DFT results

Within DFT-r2SCAN, BeWN2 in R3m is found to have a cell volume per atom of 8.9 Å³/atom.
LuGe7Te2 in P-3m1 was studied in DFT-r2SCAN, where its cell volume per atom equals 26.3 Å³/atom.